Calculations on an isolated system of one neutral titanium atom and one neutral cadmium atom (lowest-energy electronic state found) with scalar-relativistic r²SCAN (remark: the basis may hold a barely bound electron too tightly) yield an energy of the next electron configuration found above the lowest at 0.25 Å separation of 0.48 eV.